Calculations on a bilayer of GaSe-type Ga2SeTe (Se-Ga-Ga-Te from the bottom) on GaSe-type Ga2SeTe (Te-Ga-Ga-Se from the bottom) sliding from AbbA BccB to AbbA CaaC stacking (sites lettered from the bottom, anions in capitals) with rev-vdW-DF2 (remark: not checked against measurements) yield a cell parameter a (kept at the isolated-layer value) of 3.945 angstrom, a change in electrostatic potential difference across the slab (vacuum above minus vacuum below) of 27.4 mV, a half the magnitude of the change in 2D out-of-plane polarization on switching of 0.121 pC/m, a 2D elastic stiffness c11 (single layer) of 63.9 N/m and a 2D elastic stiffness c12 (single layer) of 13.8 N/m.
With DFT (r2SCAN), we obtain for 1L Ga₂S₂Se (α-In₂Se₃ prototype, bottom→top S-Ga-S-Ga-Se) (polar start, lower cation fourfold and upper cation sixfold coordinated, relaxed) (remark: not checked against measurements) a lattice const. of 3.676 angstrom, a thickness between the outermost atomic planes of 5.99 angstrom, a height of the central anion above the average metal height of 0.337 angstrom, an out-of-plane polarization P_2D (positive upward) of -11.21 pC/m and a change in electrostatic potential from the vacuum below to the vacuum above of -1.266 V.